First-principles data

When SrMgHfTiO6 (Pmmm, #47) is calculated with RPBE (remark: doubtful: the cell and its end members may not have kept one structure), the energy relative to the composition-weighted average of Sr2HfTiO6 and Mg2HfTiO6 in their P4/mmm forms is 3.010 meV atom⁻¹.